formula & symmetry & case & method & remark & result \\
\hline
Ba$_2$MgCd$_3$Ge$_4$ & C222, no. 21 & +1% equibiaxial strain in (001) & DFT (PBEsol) & doubtful & density of states within about 0.2 eV of the Fermi level 0.408 states/eV per atom \\
OsOCl2 & Immm & - & vdW-DF3-opt2 & - & density of states within about 0.2 eV of the Fermi level 0.226 states/eV per atom; mean Fermi velocity 7.923 10⁵ m/s \\
ZrIrRhIn & I-4m2, no. 119 & - & r2SCAN-L & - & density of states within about 0.2 eV of the Fermi level 0.280 states/eV per atom; mean Fermi velocity 6.871 10⁵ m/s \\
Pt$_2$AuZn$_3$ & P4/mmm, no. 123 & - & AM05 & - & density of states within about 0.2 eV of the Fermi level 0.261 states/eV per atom \\